Calculations on Pd$_{3}$Au$_{2}$Al (#65) with DFT (PBEsol) yield an E$_{f}$ of -0.5 eV/atom.
Calculations on Sr$_{2}$CaAu$_{2}$ (#127) with MS-PBEl (remark: doubtful: it includes the strain energy of another functional's geometry) yield an E$_{f}$ of -0.6 eV/atom.